Calculated properties

r²SCAN+rVV10 predicts that the WTe2/HfSe2 vdW heterojunction (remark: unreliable, as it has next to no gap) has an Eb of 15.78 meV/Å², an interlayer spacing of 3.655 Å and an interface dipole energy of -0.147 eV.

r²SCAN+rVV10 with HSE06 band edges predicts that Ag(111)/monolayer h-BN has an electron barrier height of 2.672 eV and a hole barrier height of 2.949 eV.

r²SCAN+rVV10 gives the cubic LaRu2(100)/trigonal Sm2O2S(01-11) interface a shortest nearest-neighbour distance across the interface of 2.02 Å and an interface dipole potential of 0.69 eV.

r²SCAN+rVV10 predicts that the C15 MgCu2(110)/chalcopyrite AgAlTe2(101) interface has a shortest nearest-neighbour distance across the interface of 2.51 Å and an interface dipole potential of -0.23 eV.